Calculated properties

ScSrS<sub>2</sub>Cl (C2/m, no. 12) by DFT (PBEsol) → electron band mass 0.66 m₀
RhCo<sub>4</sub> (I4/m, no. 87) by DFT (LDA) → DOS within ~0.2 eV of E<sub>F</sub> 1.538 states/eV per atom, spin polarization near E<sub>F</sub> -37.49 %, maximum atom-resolved spin moment 1.665 μB